According to r²SCAN+rVV10, triclinic Cu<sub>5</sub>AlO<sub>3</sub>S (space group P1) has a formation energy of -1.09 eV/atom. According to DFT-r2SCAN, monoclinic CaRu<sub>2</sub>O<sub>5</sub> (space group P2<sub>1</sub>/c) (remark: the magnetic order is undecided) has a net magnetic moment of 0.20 μB/atom.